crystal & symmetry & method & result \\
\hline
Y$_{2}$Cu$_{5}$Ga$_{3}$ & Ibam & DFT-r2SCAN & shortest Cu–Ga bond length 2.37 Å; shortest Y–Cu bond length 3.05 Å \\
La2Pd3ZnGa4 & P-4m2 & DFT-r2SCAN & shortest Pd–Ga bond length 2.50 Å; shortest Zn–Ga bond length 2.56 Å; shortest La–Ga bond length 3.33 Å \\
K$_{2}$BaPuO$_{4}$ & P2/m & DFT-r2SCAN & shortest Pu–O bond length 2.15 Å; shortest Ba–O bond length 2.63 Å; shortest K–O bond length 2.73 Å \\
LaIrGe & P6$_{3}$/mmc & DFT-r2SCAN & shortest Ir–Ge bond length 2.46 Å; shortest La–Ge bond length 3.27 Å \\
Sc$_{4}$ZnGaAl$_{2}$ & R$\bar{3}$m & DFT-r2SCAN & shortest Sc–Al bond length 2.87 Å; shortest Sc–Zn bond length 2.90 Å; shortest Sc–Ga bond length 2.91 Å \\
CaLa$_{3}$Fe$_{4}$O$_{12}$ & Pm & r2SCAN+U & shortest Fe–O bond length 1.97 Å; shortest Ca–O bond length 2.36 Å; shortest La–O bond length 2.40 Å \\
TlAgSnS$_{3}$ & Pnma & DFT-r2SCAN & shortest Ag–S bond length 2.43 Å; shortest Sn–S bond length 2.50 Å; shortest Tl–S bond length 3.01 Å \\
La$_{2}$Au$_{4}$AlGe$_{3}$ & P$\bar{4}$m2 & DFT-r2SCAN & shortest Au–Ge bond length 2.54 Å; shortest Au–Al bond length 2.60 Å; shortest La–Ge bond length 3.32 Å \\
Rb$_{2}$Cu$_{3}$NpF$_{12}$ & C2 & r2SCAN+U+rVV10 & shortest Cu–F bond length 1.88 Å; shortest Np–F bond length 2.20 Å; shortest Rb–F bond length 2.90 Å \\
TiWC$_{2}$ & R$\bar{3}$m & DFT-r2SCAN & shortest Ti–C bond length 2.16 Å; shortest W–C bond length 2.17 Å \\
AcInBi2 & P4/mmm & r2SCAN+rVV10 & shortest Ac–Bi bond length 3.50 Å; shortest In–Bi bond length 3.50 Å \\
LiCeTe$_{2}$ & R$\bar{3}$m & r2SCAN+rVV10 & shortest Li–Te bond length 3.09 Å; shortest Ce–Te bond length 3.18 Å \\